[DFT (r2SCAN)] monoclinic barium chlorite [C2, monoclinic]: ΔHf = -0.85 eV/atom; vs observed: Ba(ClO2)2 (phase not stated): formation enthalpy = -662 kJ/mol, or -0.98 eV/atom (298.15 K)